scalar-relativistic CCSD(T) run on isolated neutral Mg–Br diatomic system, zero of energy at infinitely separated atoms, lowest electronic state obtained (remark: not checked against measurements) finished: interatomic potential energy U(r) at r = 1.2 Å = 36.17 eV, interatomic potential energy U(r) at r = 1.3 Å = 24.63 eV, interatomic potential energy U(r) at r = 1.4 Å = 16.17 eV, interatomic potential energy U(r) at r = 1.5 Å = 10.03 eV, interatomic potential energy U(r) at r = 1.6 Å = 5.653 eV, interatomic potential energy U(r) at r = 1.8 Å = 0.535 eV
scalar-relativistic ωB97M-V run on isolated neutral Y–Pb diatomic system, zero of energy at infinitely separated atoms, lowest electronic state obtained (remark: not checked against measurements; lacks spin-orbit coupling, which matters here) finished: interatomic potential energy U(r) at r = 1.1 Å = 189.0 eV, interatomic potential energy U(r) at r = 1.2 Å = 126.9 eV, interatomic potential energy U(r) at r = 1.3 Å = 86.55 eV, interatomic potential energy U(r) at r = 1.4 Å = 59.52 eV, interatomic potential energy U(r) at r = 1.5 Å = 40.91 eV, interatomic potential energy U(r) at r = 1.6 Å = 27.89 eV
scalar-relativistic CCSD(T) run on isolated neutral N–Rb diatomic system, zero of energy at infinitely separated atoms, lowest electronic state obtained (remark: not checked against measurements) finished: interatomic potential energy U(r) at r = 1 Å = 43.62 eV, interatomic potential energy U(r) at r = 1.1 Å = 26.24 eV, interatomic potential energy U(r) at r = 1.2 Å = 16.06 eV, interatomic potential energy U(r) at r = 1.3 Å = 10.10 eV, interatomic potential energy U(r) at r = 1.4 Å = 6.563 eV, interatomic potential energy U(r) at r = 1.5 Å = 4.408 eV
scalar-relativistic r²SCAN run on an isolated pair of neutral Co and In atoms, lowest electronic state found, relative to the separate atoms (remark: not checked against measurements) finished: interatomic potential energy U(r) at r = 0.7 Å = 610.9 eV, interatomic potential energy U(r) at r = 0.8 Å = 370.5 eV, interatomic potential energy U(r) at r = 0.9 Å = 234.6 eV
scalar-relativistic ωB97M-V run on isolated neutral Ca–Zr diatomic system, zero of energy at infinitely separated atoms, lowest electronic state obtained (remark: not checked against measurements) finished: interatomic potential energy U(r) at r = 0.25 Å = 8557.5 eV, interatomic potential energy U(r) at r = 0.3 Å = 5645.6 eV, interatomic potential energy U(r) at r = 0.35 Å = 3932.8 eV, interatomic potential energy U(r) at r = 0.4 Å = 2717.1 eV, interatomic potential energy U(r) at r = 0.45 Å = 1934.0 eV, interatomic potential energy U(r) at r = 0.5 Å = 1423.6 eV
scalar-relativistic PBE0 run on isolated neutral Mg–Pd diatomic system, zero of energy at infinitely separated atoms, lowest electronic state obtained (remark: not checked against measurements) finished: interatomic potential energy U(r) at r = 0.5 Å = 1062.4 eV, interatomic potential energy U(r) at r = 0.6 Å = 602.7 eV, interatomic potential energy U(r) at r = 0.7 Å = 362.2 eV, interatomic potential energy U(r) at r = 0.8 Å = 227.2 eV, interatomic potential energy U(r) at r = 0.9 Å = 145.5 eV, interatomic potential energy U(r) at r = 1 Å = 93.28 eV
scalar-relativistic CCSD(T) run on isolated neutral H–N diatomic system, zero of energy at infinitely separated atoms, lowest electronic state obtained (remark: not checked against measurements) finished: interatomic potential energy U(r) at r = 0.05 Å = 1540.3 eV, interatomic potential energy U(r) at r = 0.07 Å = 1000.5 eV, interatomic potential energy U(r) at r = 0.1 Å = 616.7 eV, interatomic potential energy U(r) at r = 0.125 Å = 448.1 eV, interatomic potential energy U(r) at r = 0.15 Å = 340.8 eV, interatomic potential energy U(r) at r = 0.2 Å = 213.1 eV
scalar-relativistic Hartree-Fock run on isolated neutral F–Pb diatomic system, zero of energy at infinitely separated atoms, lowest electronic state obtained (remark: not checked against measurements) finished: interatomic potential energy U(r) at r = 0.6 Å = 648.2 eV, interatomic potential energy U(r) at r = 0.7 Å = 380.7 eV, interatomic potential energy U(r) at r = 0.8 Å = 232.1 eV
scalar-relativistic CCSD(T) run on isolated neutral Nb–Sb diatomic system, zero of energy at infinitely separated atoms, lowest electronic state obtained (remark: not checked against measurements) finished: interatomic potential energy U(r) at r = 0.9 Å = 376.3 eV, interatomic potential energy U(r) at r = 1 Å = 244.6 eV, interatomic potential energy U(r) at r = 1.1 Å = 163.3 eV, interatomic potential energy U(r) at r = 1.2 Å = 110.3 eV, interatomic potential energy U(r) at r = 1.3 Å = 74.55 eV, interatomic potential energy U(r) at r = 1.5 Å = 33.15 eV
scalar-relativistic ωB97M-V run on isolated neutral Be–Sc diatomic system, zero of energy at infinitely separated atoms, lowest electronic state obtained (remark: not checked against measurements) finished: interatomic potential energy U(r) at r = 0.3 Å = 865.5 eV, interatomic potential energy U(r) at r = 0.35 Å = 598.4 eV, interatomic potential energy U(r) at r = 0.4 Å = 428.4 eV, interatomic potential energy U(r) at r = 0.45 Å = 317.5 eV, interatomic potential energy U(r) at r = 0.5 Å = 243.0 eV, interatomic potential energy U(r) at r = 0.6 Å = 151.4 eV
scalar-relativistic PBE0 run on isolated neutral He–Pb diatomic system, zero of energy at infinitely separated atoms, lowest electronic state obtained (remark: not checked against measurements; lacks spin-orbit coupling, which matters here) finished: interatomic potential energy U(r) at r = 1.2 Å = 12.10 eV, interatomic potential energy U(r) at r = 1.3 Å = 8.047 eV, interatomic potential energy U(r) at r = 1.4 Å = 5.381 eV, interatomic potential energy U(r) at r = 1.5 Å = 3.611 eV, interatomic potential energy U(r) at r = 1.6 Å = 2.426 eV, interatomic potential energy U(r) at r = 1.8 Å = 1.087 eV
scalar-relativistic LDA run on an isolated pair of neutral Sr and Nb atoms, lowest electronic state found, relative to the separate atoms (remark: not checked against measurements) finished: interatomic potential energy U(r) at r = 2.2 Å = -0.387 eV, interatomic potential energy U(r) at r = 2.4 Å = -1.164 eV, interatomic potential energy U(r) at r = 2.6 Å = -1.522 eV
scalar-relativistic PBE0 run on isolated neutral Cr–In diatomic system, zero of energy at infinitely separated atoms, lowest electronic state obtained (remark: not checked against measurements) finished: interatomic potential energy U(r) at r = 0.6 Å = 1045.0 eV, interatomic potential energy U(r) at r = 0.7 Å = 591.0 eV, interatomic potential energy U(r) at r = 0.8 Å = 356.8 eV, interatomic potential energy U(r) at r = 0.9 Å = 227.5 eV, interatomic potential energy U(r) at r = 1 Å = 150.6 eV, interatomic potential energy U(r) at r = 1.1 Å = 101.5 eV
scalar-relativistic CCSD(T) run on an isolated pair of neutral S and Cs atoms, lowest electronic state found, relative to the separate atoms (remark: not checked against measurements) finished: interatomic potential energy U(r) at r = 1.5 Å = 24.26 eV, interatomic potential energy U(r) at r = 1.6 Å = 16.07 eV, interatomic potential energy U(r) at r = 1.8 Å = 6.638 eV, interatomic potential energy U(r) at r = 2 Å = 1.961 eV, interatomic potential energy U(r) at r = 2.2 Å = -0.449 eV, interatomic potential energy U(r) at r = 2.4 Å = -1.693 eV
scalar-relativistic PBE0 run on system of two uncharged P atoms in free space, zero of energy at infinitely separated atoms, lowest electronic state obtained (remark: not checked against measurements) finished: interatomic potential energy U(r) at r = 1.5 Å = 0.409 eV, interatomic potential energy U(r) at r = 1.6 Å = -2.437 eV, interatomic potential energy U(r) at r = 1.8 Å = -4.691 eV
scalar-relativistic LDA run on isolated neutral Ne–Os diatomic system, zero of energy at infinitely separated atoms, lowest electronic state obtained (remark: not checked against measurements; lacks spin-orbit coupling, which matters here) finished: interatomic potential energy U(r) at r = 2.6 Å = 0.054 eV, interatomic potential energy U(r) at r = 2.8 Å = -0.004 eV, interatomic potential energy U(r) at r = 3 Å = -0.029 eV
scalar-relativistic Hartree-Fock run on isolated neutral Fe–Ge diatomic system, zero of energy at infinitely separated atoms, lowest electronic state obtained (remark: not checked against measurements) finished: interatomic potential energy U(r) at r = 2 Å = 0.787 eV
scalar-relativistic CCSD(T) run on an isolated pair of neutral H and Cl atoms, lowest electronic state found, relative to the separate atoms (remark: not checked against measurements) finished: interatomic potential energy U(r) at r = 0.6 Å = 31.06 eV, interatomic potential energy U(r) at r = 0.7 Å = 14.83 eV, interatomic potential energy U(r) at r = 0.8 Å = 5.562 eV, interatomic potential energy U(r) at r = 0.9 Å = 0.342 eV, interatomic potential energy U(r) at r = 1 Å = -2.498 eV, interatomic potential energy U(r) at r = 1.1 Å = -3.926 eV
scalar-relativistic CCSD(T) run on isolated neutral He–Co diatomic system, zero of energy at infinitely separated atoms, lowest electronic state obtained (remark: not checked against measurements) finished: interatomic potential energy U(r) at r = 0.25 Å = 759.2 eV, interatomic potential energy U(r) at r = 0.3 Å = 491.4 eV, interatomic potential energy U(r) at r = 0.35 Å = 329.3 eV, interatomic potential energy U(r) at r = 0.4 Å = 227.9 eV, interatomic potential energy U(r) at r = 0.45 Å = 162.6 eV, interatomic potential energy U(r) at r = 0.5 Å = 119.1 eV
scalar-relativistic PBE0 run on isolated neutral Ti–Ba diatomic system, zero of energy at infinitely separated atoms, lowest electronic state obtained (remark: not checked against measurements) finished: interatomic potential energy U(r) at r = 0.3 Å = 7772.9 eV, interatomic potential energy U(r) at r = 0.35 Å = 5256.8 eV, interatomic potential energy U(r) at r = 0.4 Å = 3709.8 eV, interatomic potential energy U(r) at r = 0.45 Å = 2698.5 eV, interatomic potential energy U(r) at r = 0.5 Å = 1970.3 eV, interatomic potential energy U(r) at r = 0.6 Å = 1077.2 eV
scalar-relativistic MP2 run on isolated neutral Cu–Nb diatomic system, zero of energy at infinitely separated atoms, lowest electronic state obtained (remark: not checked against measurements; less sure, as one determinant describes the pair poorly) finished: interatomic potential energy U(r) at r = 1 Å = 115.9 eV, interatomic potential energy U(r) at r = 1.1 Å = 71.95 eV, interatomic potential energy U(r) at r = 1.2 Å = 44.54 eV, interatomic potential energy U(r) at r = 1.3 Å = 27.41 eV, interatomic potential energy U(r) at r = 1.4 Å = 16.78 eV
scalar-relativistic Hartree-Fock run on an isolated pair of neutral Ni and Zr atoms, lowest electronic state found, relative to the separate atoms (remark: not checked against measurements) finished: interatomic potential energy U(r) at r = 1.2 Å = 42.41 eV, interatomic potential energy U(r) at r = 1.3 Å = 27.39 eV, interatomic potential energy U(r) at r = 1.4 Å = 18.27 eV, interatomic potential energy U(r) at r = 1.5 Å = 12.88 eV, interatomic potential energy U(r) at r = 1.6 Å = 9.746 eV, interatomic potential energy U(r) at r = 1.8 Å = 5.704 eV
scalar-relativistic PBE0 run on isolated neutral Y–La diatomic system, zero of energy at infinitely separated atoms, lowest electronic state obtained (remark: not checked against measurements) finished: interatomic potential energy U(r) at r = 2.4 Å = -1.358 eV
scalar-relativistic ωB97M-V run on isolated neutral Si–As diatomic system, zero of energy at infinitely separated atoms, lowest electronic state obtained (remark: not checked against measurements) finished: interatomic potential energy U(r) at r = 1.1 Å = 49.27 eV, interatomic potential energy U(r) at r = 1.2 Å = 32.09 eV, interatomic potential energy U(r) at r = 1.3 Å = 20.10 eV, interatomic potential energy U(r) at r = 1.4 Å = 11.72 eV, interatomic potential energy U(r) at r = 1.5 Å = 5.952 eV, interatomic potential energy U(r) at r = 1.6 Å = 2.104 eV